Simulation summary

a C dangling bond (backed by three C, a C on a Si site of the top layer) with added NH2 near the interface of SiO2 on the polar faces of 4H-SiC (model 4) (1.1 Å from the SiO₂/4H-SiC(0001) Si-face interface (interface 1), on the 4H-SiC side) was studied in HISS (remark: one site in one model; a lower structure may be missing; the defect moves or rebonds away from this site; its depth differs with its charge; the same calculation in HSE06 missed its lab check), where its trap energy E_T − E_V for the +1/0 transition, with E_V of 4H-SiC equals 0.99 eV.